DFT results

crystal  symmetry  system  method  remark  density of states within about 0.4 eV of the Fermi level [states/eV per atom]
tetragonal Nb3Si2  P4/mbm, no. 127  lead-on-silicon substitution, substituted fraction x = 1/12  DFT-HSE06  -  0.439
monoclinic Sc2Rh4ZnGe  C2/m, no. 12  -  r²SCAN+SOC  doubtful: the average over energy may be far from the value at the Fermi level itself, and can even change the other way  0.238
A15 Ta3Sn  -  cadmium-on-tin substitution, x_Cd = 12.5%  WC  -  1.042
Ti3Pd5  P4/mmm  Hf substituting for Ti (next to 9 Pd and 5 Ti), 1 in 12  r²SCAN-L  -  0.740